DFT results

r²SCAN+SOC run on WMoRuIr [Pmmm] finished: mean density of states in a window of roughly ±0.4 eV centred on EF = 0.748 states/eV per atom
rVV10 run on PtSe4 [P21/c] finished: E_f = -0.1 eV/atom